DFT results

Within HSE06 hybrid DFT, a slab model of the (100) surface of MgLa$_2$P$_2$ (about 12 Å thick (on the ordered crystal's own axes), with Sm for the outermost La) is found to have a DOS near E$_F$ (about ±0.2 eV) of 0.146 states/eV per atom, a spin polarization near the Fermi level of 7.70 % and a maximum local spin moment of 5.715 μB.
Mg2Au9 [C2/m] was studied in EAM (force field) (remark: without LO-TO splitting), where its highest-frequency Γ mode without LO–TO splitting equals 297 cm^-1.
The (110) facet of tetragonal Ru$_2$RhPt [P4mm] (3.8 Å film) was studied in BEEF-vdW, where its calculated VBM–CBM gap equals 0.00 eV.
Within GLLB-SC, WMoSSe3 [P21/m] is found to have a calculated VBM–CBM gap of 1.39 eV.